{"formula": "gaseous Rh(SiH3)(CO)3", "case": "name: tricarbonyl(silyl)rhodium", "xc": "ωB97X-D3(BJ)", "net Hirshfeld charge on the Rh atom [e]": 0.11, "Hirshfeld (stockholder) charge q on the silyl ligand [e]": -0.12, "least positive Hirshfeld partial charge among the CO ligands [e]": 0.00, "Hirshfeld charge of the most positive CO ligand [e]": 0.01}
{"formula": "gaseous Rh(allyl)(CO)", "case": "name: (allyl)(carbonyl)rhodium", "xc": "ωB97X-D3(BJ)", "net Hirshfeld charge on the Rh atom [e]": 0.23, "allyl Hirshfeld charge [e]": -0.11, "Hirshfeld fragment charge of CO [e]": -0.12}
{"formula": "gaseous RhCp(C2Me2)(CO)", "case": "name: (2-butyne)(carbonyl)(cyclopentadienyl)rhodium", "xc": "ωB97X-D3(BJ)", "net Hirshfeld charge on the Rh atom [e]": 0.28, "Hirshfeld charge of the cyclopentadienyl ligand [e]": -0.13, "Hirshfeld charge on the 2-butyne ligand [e]": -0.05, "Hirshfeld fragment charge of CO [e]": -0.10}
{"formula": "gaseous Rh(OAc)2⁻", "case": "singlet, anion of: bis(acetato)rhodium", "xc": "ωB97X-D3(BJ)", "net Hirshfeld charge on the Rh atom [e]": 0.03, "Hirshfeld charge on each acetato ligand [e]": -0.51}
{"formula": "gaseous Rh(OAc)2⁺", "case": "singlet, cation of: bis(acetato)rhodium", "xc": "ωB97X-D3(BJ)", "remark": "a ground state's spin is unsure", "net Hirshfeld charge on the Rh atom [e]": 0.80, "Hirshfeld charge on each acetato ligand [e]": 0.10}
{"formula": "gaseous Rh(MeCp)2⁺", "case": "singlet, cation of: bis(methylcyclopentadienyl)rhodium", "xc": "ωB97X-D3(BJ)", "net Hirshfeld charge on the Rh atom [e]": 0.45, "Hirshfeld charge on each methylcyclopentadienyl ligand [e]": 0.28}
{"formula": "gaseous RhH(CO)4", "case": "name: tetracarbonylhydridorhodium", "xc": "ωB97X-D3(BJ)", "net Hirshfeld charge on the Rh atom [e]": 0.19, "net Hirshfeld charge on the H atom [e]": -0.06, "least positive Hirshfeld partial charge among the CO ligands [e]": -0.05, "Hirshfeld charge of the most positive CO ligand [e]": 0.00}
{"formula": "gaseous Rh(thd)(CO)2⁻", "case": "doublet, anion of: dicarbonyl(2,2,6,6-tetramethyl-3,5-heptanedionato)rhodium", "xc": "ωB97X-D3(BJ)", "net Hirshfeld charge on the Rh atom [e]": 0.14, "Hirshfeld charge on the 2,2,6,6-tetramethyl-3,5-heptanedionato ligand [e]": -0.59, "stockholder (Hirshfeld) charge on each carbon monoxide ligand [e]": -0.28, "Hirshfeld spin population on the Rh atom": 0.49, "Hirshfeld spin population on the 2,2,6,6-tetramethyl-3,5-heptanedionato ligand": 0.09, "Hirshfeld spin per CO": 0.21}
{"formula": "gaseous RhS2", "case": "name: rhodium disulfide", "xc": "ωB97X-D3(BJ)", "remark": "a ground state's spin is unsure; a species has a lower, rearranged form", "net Hirshfeld charge on the Rh atom [e]": 0.31, "Hirshfeld net atomic charge on each sulfur [e]": -0.16, "Hirshfeld spin population on the Rh atom": 1.33, "integrated spin density on each S atom (Hirshfeld partitioning)": 0.83}
{"formula": "gaseous RhCl", "case": "name: rhodium monochloride", "xc": "ωB97X-D3(BJ)", "net Hirshfeld charge on the Rh atom [e]": 0.39, "net Hirshfeld charge on the Cl atom [e]": -0.39, "Hirshfeld spin population on the Rh atom": 1.94, "Hirshfeld spin population on the Cl atom": 0.06}
{"formula": "gaseous Rh(C5Me5)(cod)⁺", "case": "doublet, cation of: (1,5-cyclooctadiene)(pentamethylcyclopentadienyl)rhodium", "xc": "ωB97X-D3(BJ)", "net Hirshfeld charge on the Rh atom [e]": 0.39, "Hirshfeld charge on the pentamethylcyclopentadienyl ligand [e]": 0.36, "Hirshfeld charge on the 1,5-cyclooctadiene ligand [e]": 0.25, "Hirshfeld spin population on the Rh atom": 0.42, "Hirshfeld spin population on the pentamethylcyclopentadienyl ligand": 0.37, "Hirshfeld spin population on the 1,5-cyclooctadiene ligand": 0.21}
{"formula": "gaseous Rh(acac)⁻", "case": "doublet, anion of: (acetylacetonato)rhodium", "xc": "ωB97X-D3(BJ)", "remark": "a ground state's spin is unsure", "net Hirshfeld charge on the Rh atom [e]": -0.35, "net Hirshfeld charge on the acetylacetonato ligand [e]": -0.65, "Hirshfeld spin population on the Rh atom": 0.96, "Hirshfeld spin population on the acetylacetonato ligand": 0.04}
{"formula": "gaseous RhO3", "case": "name: rhodium trioxide", "xc": "ωB97X-D3(BJ)", "net Hirshfeld charge on the Rh atom [e]": 0.71, "Hirshfeld q_min(O) [e]": -0.24, "most positive Hirshfeld charge on a single O atom [e]": -0.23, "Hirshfeld spin population on the Rh atom": 0.26, "minimum stockholder (Hirshfeld) spin population at an individual O atom": -0.56, "maximum Hirshfeld spin population on a single O atom": 0.65}
{"formula": "gaseous RhCp(cod)⁻", "case": "doublet, anion of: (1,5-cyclooctadiene)(cyclopentadienyl)rhodium", "xc": "ωB97X-D3(BJ)", "remark": "the ion is at best metastable", "net Hirshfeld charge on the Rh atom [e]": 0.32, "Hirshfeld charge of the cyclopentadienyl ligand [e]": -0.61, "Hirshfeld charge on the 1,5-cyclooctadiene ligand [e]": -0.71, "Hirshfeld spin population on the Rh atom": 0.71, "Hirshfeld spin population on the Cp ligand": 0.17, "Hirshfeld spin population on the 1,5-cyclooctadiene ligand": 0.11}
{"formula": "gaseous RhCl(CO)3⁻", "case": "doublet, anion of: tricarbonylchlororhodium", "xc": "ωB97X-D3(BJ)", "net Hirshfeld charge on the Rh atom [e]": 0.09, "net Hirshfeld charge on the Cl atom [e]": -0.51, "least positive Hirshfeld partial charge among the CO ligands [e]": -0.22, "Hirshfeld charge of the most positive CO ligand [e]": -0.18, "Hirshfeld spin population on the Rh atom": 0.44, "Hirshfeld spin population on the Cl atom": 0.08}
{"formula": "gaseous RhCl2⁻", "case": "triplet, anion of: rhodium dichloride", "xc": "ωB97X-D3(BJ)", "net Hirshfeld charge on the Rh atom [e]": -0.02, "Hirshfeld net atomic charge on each chlorine [e]": -0.49, "Hirshfeld spin population on the Rh atom": 1.81, "integrated spin density on each Cl atom (Hirshfeld partitioning)": 0.10}
{"formula": "gaseous Rh(Me-amd)(C2H4)⁺", "case": "doublet, cation of: (N,N'-dimethylacetamidinato)(ethylene)rhodium", "xc": "ωB97X-D3(BJ)", "net Hirshfeld charge on the Rh atom [e]": 0.50, "Hirshfeld charge on the N,N'-dimethylacetamidinato ligand [e]": 0.38, "Hirshfeld charge on the C2H4 ligand [e]": 0.12, "Hirshfeld spin population on the Rh atom": 0.59, "Hirshfeld spin population on the N,N'-dimethylacetamidinato ligand": 0.42, "Hirshfeld spin population on the ethylene ligand": -0.01}
{"formula": "gaseous RhH(CO)4⁺", "case": "doublet, cation of: tetracarbonylhydridorhodium", "xc": "ωB97X-D3(BJ)", "net Hirshfeld charge on the Rh atom [e]": 0.38, "net Hirshfeld charge on the H atom [e]": -0.01, "stockholder (Hirshfeld) charge on each carbon monoxide ligand [e]": 0.16, "Hirshfeld spin population on the Rh atom": 0.76, "Hirshfeld spin population on the H atom": 0.00, "minimum Hirshfeld spin population on a single CO ligand": 0.02}
{"formula": "gaseous RhOF2", "case": "name: difluorooxorhodium", "xc": "ωB97X-D3(BJ)", "net Hirshfeld charge on the Rh atom [e]": 0.74, "net Hirshfeld charge on the O atom [e]": -0.19, "Hirshfeld net atomic charge on each fluorine [e]": -0.28, "Hirshfeld spin population on the Rh atom": 0.56, "Hirshfeld spin population on the O atom": 0.41, "integrated spin density on each F atom (Hirshfeld partitioning)": 0.02}